DFT results

1. monoclinic Cr2NiSe4 [C2/m]: r2SCAN net moment 0.00 μB/atom
2. triclinic SrVB2O6 [P-1]: r2SCAN+U net moment 0.00 μB/atom
3. monoclinic VLi5O4F [Cc]: r2SCAN+U net moment 0.09 μB/atom
4. tetragonal MnW4 [I4/m]: r2SCAN net moment 0.00 μB/atom
5. monoclinic PuCuAg2O6 [C2/m]: r2SCAN net moment 0.10 μB/atom
6. hexagonal ZnNi6Sb [P-6m2]: r2SCAN net moment 0.00 μB/atom
7. tetragonal Au4Pd4Mn [I4/mmm]: r2SCAN net moment 0.51 μB/atom
8. triclinic PuRbGe2Cl8 [P-1]: r2SCAN+rVV10 net moment 0.42 μB/atom